Calculated properties

HSE06 on r²SCAN geometries predicts that a hydroxyl's O at interstitial H (charge +1) in amorphous In-Ga-Zn-O (In:Ga:Zn = 1:1:4) (remark: such values missed their lab check; a learned potential made the glass; most sites include a lasting rearrangement of the glass) has an absolute value of C_Q(¹⁷O), averaged over 23 sites of 5.18 MHz, a ¹⁷O C_Q magnitude (min of 23 sites) of 3.93 MHz, a max abs(C_Q) of ¹⁷O over 23 sites of 7.51 MHz, a standard deviation (1σ) of the magnitude of the ¹⁷O quadrupolar coupling constant C_Q over 23 sites of 0.94 MHz, a mean magnitude of the ¹⁷O quadrupolar coupling constant C_Q over the 4 sites coordinated by 1 Ga and 2 Zn of 5.09 MHz and a mean magnitude of the ¹⁷O quadrupolar coupling constant C_Q over the 6 sites coordinated by 1 In and 2 Zn of 4.67 MHz.

LAK on r²SCAN geometries gives a hydroxyl's O at an O vacancy holding two H (charge +2) in gallium zinc oxide (amorphous, 1 Ga per 5 Zn) (remark: such values missed their lab check; a learned potential made the glass; some sites include a lasting rearrangement of the glass) an absolute value of C_Q(¹⁷O), averaged over 7 sites of 6.43 MHz, a ¹⁷O C_Q magnitude (min of 7 sites) of 5.25 MHz, a max abs(C_Q) of ¹⁷O over 7 sites of 7.31 MHz and a standard deviation (1σ) of the magnitude of the ¹⁷O quadrupolar coupling constant C_Q over 7 sites of 0.70 MHz.